Computed values

- (101)-oriented alpha-cristobalite SiO2 with 4.9 Q3 Si-OH surface sites per nm², band of the O-H stretch of weakly hydrogen-bonded OH bonded to Si (2 modes per cell) at the reacting site before the step O-HfCl3* + H2O2 → O-HfCl2(OOH)* + HCl (earlier: HfCl4 binds at O-H and loses Cl as HCl), supercell cross-section 1.6 nm²: r²SCAN+rVV10 mean length of the bonds involved in the stretch 0.963 Å, Cartesian spring constant between the bonded atoms along the internuclear axis 49.1 eV/Å², hydrogen-bond length from H to Cl or O 2.54 Å